[r2SCAN+U] monoclinic NaAlW₂O₈ (sodium aluminum tungstate) (space group P2/c, #13): computed smallest direct gap = 3.91 eV, computed E_gap with SO coupling = 3.81 eV